DFT results

Task: estimate the HSE06 hybrid DFT result for the (100) surface plane of YAu3Ga2 (space group C2/m) (22.9 Å film).
Answer: calculated bandgap energy 0.00 eV

Task: estimate the r2SCAN meta-GGA result for an As substitutional on S (site 4 of 4) in a sheet of ordered W0.2Mo0.8S0.8Se1.2 (12.5% As).
Answer: total magnetic moment per cell 1 μB and maximum local spin moment 0.174 μB

Task: estimate the HSE06 hybrid DFT result for the (110) surface plane of V2Mo (space group I4/mmm) (6.4 Å film).
Answer: work function Φ 4.91 eV

Task: estimate the TPSS result for a neutral Ti vacancy in TiAl2 (space group I41/amd) (24-atom cell).
Answer: electronic DOS in a window of about ±0.4 eV centered on the Fermi energy 0.463 states/eV per atom

Task: estimate the SOGGA result for the (110) surface plane of IrRh3 (space group Pmmm) (6.6 Å film) (remark: doubtful: it includes the strain energy of another functional's geometry).
Answer: specific surface energy 2.65 J m⁻²

Q: What does PET-OMAD-S (machine-learned potential) give for Ca2Ag3AuGe2S8 (space group P2)?
A: The ΔHf is -0.69 eV per atom.

Task: estimate the MS-B86bl result for a thin film exposing the (001) face of AgSnMnTe3 (about 9 Å thick (on the ordered crystal's own axes)).
Answer: work function Φ 4.65 eV

Q: What does r2SCAN meta-GGA give for a H substitutional on O (site 1 of 8) in MgAl10O16 (space group R3m) (1 in 16)?
A: The total magnetic moment per cell is 0.999 μB and the maximum local spin moment is 0.215 μB.